Computed values

With PBEsol, we obtain for a neutral N interstitial in HfZrTiN3 in P3m1 (under +1.5% of biaxial strain in the (0001) plane, 24-atom cell, from the pure elements) a defect formation energy of 3.2 eV.
Calculations on a neutral Cl-on-Li antisite in Na2Li4CdCl8 in I4/mmm (30-atom cell, from the pure elements) with PBE+D3 (remark: doubtful: it includes the strain energy of another functional's geometry) yield a defect formation energy of 3.9 eV.